First-principles data

At the vdW-DF-cx level, a (0001) film of La2Pt6Zn (about 12 Å thick (on the ordered crystal's own axes), with Ni for the outermost Pt) shows a calculated band gap of 0.0 eV. According to HSE06, the (110) facet of Mo₄W₂Nb in No. 69 (slab thickness = 5.1 Å) has a calculated band gap of 0.0 eV. According to HSE06, AgCuCd₂Ti₈ in No. 25 has a calculated band gap of 0.0 eV. At the PBEsol level, the (110) surface of RhCo2Ni in P4mm (5.4 Å film) shows a calculated band gap of 0.0 eV.